DFT results

compound  system  method  remark  E_sol relative to bixbyite Y₂O₃ and H₂O (taken up) and monoclinic HfO₂ (given off) [eV per Y]
unsupported (001) nanosheet comprising 6 cationic layers of orthorhombic Pca21-HfO₂  polar axis c, 1×2 cell, with 2 × (OH⁻ added on the positive face and H⁺ added on the negative face), doped with 1 Y for Hf and 1 interstitial H per 52 Å² cell, dopants in the middle layers  PBEsol on r²SCAN+rVV10 geometries  not checked against measurements; includes a rearrangement of a face  -0.308